Computed values

PET-OMat-S (machine-learned potential) predicts that In2BN2P [#44] has a heat of formation of -0.13 eV per atom.